CuFe2O2F4 (P42nm, tetragonal) by r2SCAN+U => magnetic moment per atom 0.1 μB/atom
PtIn2Se5 (C2/m, monoclinic) by r2SCAN+rVV10 => magnetic moment per atom 0.0 μB/atom
MgSc2ON2 (P21/m, monoclinic) by r2SCAN => magnetic moment per atom 0.0 μB/atom
SrMn2Ge (P4/nmm) by r2SCAN => magnetic moment per atom 0.5 μB/atom